| formula | symmetry | theory | result |
|---|---|---|---|
| Ga4Au3RhCa2 | P-4m2 | r2SCAN | mean atomic volume 19.4 Å^3/atom |
| IrRhY2 | P4/mmm | r2SCAN | Js 0.022 T; degree of spin polarisation at the Fermi energy 8 % |